Computed values

1. PuRh3 [Pm-3m, No. 221], +1.2% equibiaxial strain in (111): PET-OMat-S (machine-learned potential) wavenumber of the lowest-lying optical phonon at the Brillouin zone centre (negative if imaginary) 104.1 cm⁻¹